{"formula": "Na2MgH4", "sg": "I4/mmm", "xc": "HSE06", "average volume per atom [Å³/atom]": 12.3}